Computed values

Q: What does PBEsol ΔSCF on r2SCAN+rVV10 geometries give for a Cl atom (bonded to Hf; one of 2 alike) of intact adsorbed HfCl4 on α-Al2O3(0001) after hydroxylation, with 5.1 OH/nm² in terminal and 5.1 OH/nm² in bridging positions (adsorbed at an areal density of 0.73/nm²) (remark: not checked against measurements; a bond of the surface opens)?
A: The Cl 2p3/2 core-level shift (CLS) from the line of Cl bound to Hf in gas-phase HfCl4 is -1.58 eV.

Q: What does PBEsol ΔSCF on r2SCAN geometries give for an O atom (bonded to 1 Al at 1.78 Å, 2 Mo at 2.02 to 2.15 Å and 1 La at 2.35 Å; bonded to the added La; 1.4 Å outside the electrode's outer plane) at La on Mo's site (0.6 Å outside the electrode's outer plane) in a stack of amorphous Al2O3 film with Mo(110) top and bottom electrodes and 6.2 × 10¹⁴ cm⁻² of extra oxygen (remark: atoms' shifts narrowly missed their lab check; one small model of the interface; the stack has a lower, rebuilt form; the oxide's binding energies are probably too high)?
A: The Fermi-level-referenced O 1s binding energy (calibrated with one measured line) is 530.99 eV.

Q: What does rev-vdW-DF2//r2SCAN+rVV10 give for the reaction Mg(C5H5)2(g) + NH2* → NH(MgC5H5)* + C5H6(g) (exchange with a surface group; the two bonds swap partners) at a surface Al atom on otherwise clean AlN(10-10) surface (neighbouring N atom carrying H, lateral cell area 1.23 nm²) (remark: not checked against measurements; a higher saddle may lie on the way; a lower path may exist; crowded by its periodic images)?
A: The saddle-point energy relative to the separated reactants is -0.34 eV and the reverse barrier height with respect to the products in their adsorbed state is 0.11 eV.

Task: estimate the r2SCAN+rVV10 result for a surface Ti atom (bonded to 5 O, and to S of the adsorbate; 0.7 Å below the adsorbate-free surface's top heavy atom) beside intact adsorbed EtSH on TiO2(101) (anatase, clean surface) (adsorbed at an areal density of 0.86/nm²).
Answer: min. Ti-O bond distance 1.83 Å, longest Ti–O bond length 2.05 Å and surface–adsorbate Ti–S bond length 2.71 Å

Q: What does ωB97M-V/SMD//B3LYP-D4 give for the aqueous cleavage of the Si-O bond of SiF-O at a corner of the prism Si6O9, on the edge between its two triangles, whose other corners bear H (a cluster model of SiO2) by water (+3 explicit H2O, pure H2O, associative) (remark: this method missed its lab check)?
A: The ΔG‡ at 25 °C (maximum rise in G from the reactants or any prior minimum) is 60.0 kJ/mol and the log10 of the per-bond transition state theory rate in s⁻¹ at 25 °C in pure H2O is 2.3.

Task: estimate the optB86b-vdW on r2SCAN geometries result for the Mo_Al defect in hexagonal AlCV2 in No. 194 (remark: not checked against measurements).
Answer: heat of solution of molybdenum (references: bulk Mo and bulk Al) 1.13 eV

Task: estimate the r2SCAN+rVV10 result for the reaction SbH3(g) → SbH2* + H* (dissociative adsorption; SbH2 goes to the Ga atom and H to the As atom) at two bonded surface atoms (bare Ga and bare As) on clean GaAs (110) (A = 1.35 nm² per surface cell).
Answer: zero-point correction to Ea from the adsorbed state -0.08 eV, ZPE(TS) − ZPE(separated reactants) -0.03 eV, zero-point correction to E_ads before reaction 0.05 eV and change in zero-point energy from the separated reactants to the product 0.04 eV

Task: estimate the r2SCAN+rVV10 result for the reaction SiH3(NiPr2) → SiH3* + NiPr2* (dissociative adsorption) on bare TiN(100) surface (A = 1.16 nm² per surface cell) (remark: its electronic state is in doubt).
Answer: zero-point correction to Ea from the adsorbed state -0.08 eV, ZPE(TS) − ZPE(separated reactants) -0.02 eV, zero-point correction to E_ads before reaction 0.06 eV and change in zero-point energy from the separated reactants to the product -0.02 eV

Task: estimate the r2SCAN+rVV10 result for the reaction Se-Se + H2O → Se-OH + H-Se of one molecule with one Se-Se bond in a-As2Se3 (at one 2.36 Å bond picked as typical, with the attacked Se bonded to 1 Se and 1 As, and the leaving Se to 1 Se and 1 As at an angle of 108° to the bond, in the product) (remark: a learned potential made the glass).
Answer: internuclear distance r(Se–Se), attacked atom to leaving atom 3.60 Å, distance of the molecule's oxygen atom from the attacked selenium atom 1.84 Å, distance of the transferred hydrogen atom from the molecule's oxygen atom 2.52 Å and d(Se_leaving–H_transferred) 1.48 Å

Q: What does r²SCAN give for an O atom (bonded to 3 In and 1 Ga; 3.96 Å from the defect) at an O vacancy holding two H (charge 0; as two H on metals; the missing O was bonded to 3 In and 1 Zn; nearest metals In at 2.1 Å, In at 2.1 Å, Zn at 2.3 Å, In at 2.5 Å and Zn at 2.9 Å) in amorphous multicomponent oxide with In, Ga and Zn cations in a mole ratio of 3:1:1 (remark: not checked against measurements; a learned potential made the glass; with the core hole its sign may differ)?
A: The initial-state O 1s core-level binding energy shift relative to the O average in the defect-free film is 0.44 eV and the O 1s binding energy shift in the initial-state approximation, relative to the same atom without the defect is -0.07 eV.

Task: estimate the PBEsol ΔSCF on HSE06 geometries result for an O atom (bonded to 4 Hf at 2.03 to 2.69 Å; 4.5 Å from the defect's centre; 5.3 Å into the amorphous HfO2 from the interface) at interstitial H (charge -1; 2.9 Å into the amorphous HfO2 from the interface) in a stack of amorphous SiO2 capped with amorphous HfO2 (remark: atoms' shifts narrowly missed their lab check; one small model of the interface; includes a wider rearrangement of the stack).
Answer: O 1s core-level shift (CLS) referenced to the same atom in the defect-free cell -0.52 eV, O 1s chemical shift due to initial-state effects, relative to the same atom in the defect-free system -0.49 eV and final-state contribution to the O 1s core-level shift relative to the same atom without the defect -0.03 eV

Task: estimate the harmonic transition-state theory on RPBE//rev-vdW-DF2 result for the reaction SiH2I2* → SiH2I* + I* on Ni-terminated δ-Ni2Si(100) (axes b < a < c) precovered with 5.7 CO per nm² (1.05 nm² cell) (remark: the layer rearranges into a higher form than its reference, and a lower one may exist; it may split as it lands).
Answer: log10 k_fwd (s⁻¹) at 200 °C 6.1, log10 k_fwd (s⁻¹) at 300 °C 7.3 and log10 k_fwd (s⁻¹) at 400 °C 8.1

Q: What does r2SCAN+rVV10 give for the etch step (*Si)3CH + CH3(g) → (*Si)3C• + CH4(g) (CH3• taking H) on hydrogen-terminated 4H-SiC(000-1) with one C-H bond per top-layer C atom (simulation cell of 0.98 nm²) (remark: on the hexagonally stacked one of this polytype's two terraces)?
A: The C-H distance at the transition state (a bond that the reaction forms) is 1.43 Å, the scissile C–H bond length in the transition structure is 1.28 Å and the lower bound on the imaginary frequency of the transition state is 1309 cm^-1.

Task: estimate the DD-PBE0 on HSE06 geometries result for the (V_O–V_O) defect complex in monoclinic GaInO4Zn in No. 10 (Ga and Zn ordered in rows, charge +1, spin 1/2, on the O site with 3 In and 1 Zn at a mean 2.12 Å and the O site with 3 In and 1 Zn at a mean 2.12 Å, about C2h symmetry, nucleus: In with 5 O at 2.12 to 2.20 Å, with the most spin, mean of 2 alike) (remark: this charge is never the stable one).
Answer: indium-115 quadrupole coupling constant eQV_zz/h 154 MHz and integrated spin magnetization in the atom's Voronoi volume 0.136 electrons

Q: What does r2SCAN+rVV10 give for AlN with dual cation substitution by Mg (8.33%) and Zr (8.33%) in the layered-hexagonal (h-BN-type) phase, layers held planar (epitaxially strained to the (0001) plane of the wurtzite phase at +2% biaxial strain, single Al40Mg4Zr4N48 SQS) (remark: the same calculation in HSE06 missed its lab check)?
A: The calculated energy gap (counting any defect levels) is 2.02 eV.

Q: What does PBE0-D3(BJ)//ωB97X-D3(BJ) give for the gas-phase protolysis Ru(CH2CHCH2)2(cod) + HCOOH → Ru(CH2CHCH2)(HCOO)(cod) + CH3CHCH2 (cod: 1,5-cyclooctadiene) (remark: the same calculation in ωB97M-V missed its lab check on transition metals' reaction enthalpies)?
A: The enthalpy change from reactants to products at 298 K is -18.6 kJ/mol.

Q: What does r2SCAN ΔSCF give for the (Si_Ge–As_Ge) defect complex in rutile GeO2 (charge +1, atom: Si with 6 O at 1.79 to 1.93 Å, part of the defect) (remark: such values missed their lab check; the frozen core may make Si's shifts 10 to 20% too large)?
A: The Si 2p BE shift referenced to the silicon-on-germanium defect with charge 0 is 0.32 eV, the initial-state contribution to the Si 2p core-level shift relative to substitutional Si on the Ge site in charge state 0 is 0.32 eV and the final-state screening term in ΔEB(Si 2p) relative to Si_Ge(q = 0) is 0.00 eV.

Q: What does r²SCAN give for a Ga atom (bonded to 4 O; 3.05 Å from the defect) at interstitial H (charge -1; as a hydroxyl; nearest metals Ga at 2.3 Å, Zn at 2.4 Å, In at 3.0 Å, Ga at 3.1 Å and In at 3.1 Å) in amorphous In-Ga-Zn oxide (In:Ga:Zn = 1:1:2) (remark: not checked against measurements; a learned potential made the glass; it may ionize in a larger cell; metals trap two of the electrons, and in HSE06 such forms are almost never as stable as charge +1; without the cell's charged background, about 0.2 eV higher per unit of positive charge; with the core hole its sign may differ)?
A: The initial-state Ga 1s core-level binding energy shift relative to the Ga average in the defect-free film is -0.04 eV and the Ga 1s binding energy shift in the initial-state approximation, relative to the same atom without the defect is -0.20 eV.

Task: estimate the rev-vdW-DF2//r2SCAN+rVV10 result for the reaction NH3(g) + C2H5* → NH2* + C2H6(g) (exchange with a surface group; the molecule's H atom bonds to the surface group's C atom, and the rest of the molecule stays on the surface) at a surface Ga atom on otherwise clean GaN(10-10) surface (neighbouring N atom carrying H, lateral cell area 1.32 nm²) (remark: not checked against measurements; includes a rearrangement after desorption).
Answer: ΔE_des of the gaseous product -0.27 eV

Task: estimate the r2SCAN+rVV10 result for SiH2(NEt2)2 adsorbed on bare β-Si3N4(0001) (molecular adsorption, coverage 0.67 nm⁻²) (remark: not checked against measurements; partly dissociated, with a bond stretched by over 18%; the surface is metastable, as it has a lower form; at best metastable, as a reacted form is lower in r2SCAN+rVV10).
Answer: ΔE_ads (negative means binding) -4.69 eV

Task: estimate the LAK on r2SCAN geometries result for lithium-doped ZnTe (F-43m) with a dopant concentration of 2.8×10²⁰ atoms/cm³ (1.56% of the zinc replaced) (periodically repeated neutral impurity, at the pure host's r2SCAN+rVV10 lattice constants, SOC not included) (remark: not checked against measurements).
Answer: valence band maximum relative to the Fermi level 0.100 eV and conduction band edge energy measured from the Fermi level 2.235 eV

Q: What does HSE06 ΔSCF on r2SCAN geometries give for an O atom (neighbours Ga at 1.82 Å (which has 4 O), Ga at 1.85 Å (4 O), In at 2.16 Å (6 O); 3.89 Å from the defect) at an O vacancy (charge +2; the missing O was bonded to 1 In and 2 Ga; nearest metals Ga at 2.1 Å, Ga at 2.2 Å, In at 2.9 Å, In at 3.3 Å and Ga at 3.4 Å) in amorphous In-Ga oxide (In:Ga = 1:2) (remark: not checked against measurements; a learned potential made the glass; without the cell's charged background, about 0.2 eV higher per unit of positive charge)?
A: The O 1s chemical shift in binding energy, referenced to the average of all O sites in the defect-free film is 0.55 eV.

Task: estimate the r²SCAN result for an N vacancy near the interface of SiO2 on Si3N4 (model 2) (interface 2, depth 6.3 Å into a-Si3N4, 3 silicon neighbors) (remark: one site in one model; a metastable level in HSE06; the glass itself may hold the carrier; the defect moves or rebonds away from this site; not converged with the cell's size; the same calculation in HSE06 missed its lab check).
Answer: (-1/-2) charge transition level above the VBM of amorphous Si3N4 3.34 eV and (-2/-3) charge transition level above the VBM of amorphous Si3N4 3.42 eV

Q: What does r2SCAN-D4 on a saddle from the learned potential OrbMol-v2 give for the gas-phase protolysis Ir(cod)Cp + HCl → Ir(cod)Cl + CpH (cod: 1,5-cyclooctadiene) (remark: not checked against measurements; DFT didn't confirm this saddle)?
A: The saddle-point electronic energy on the singlet PES relative to the reactant asymptote is 58.5 kJ/mol.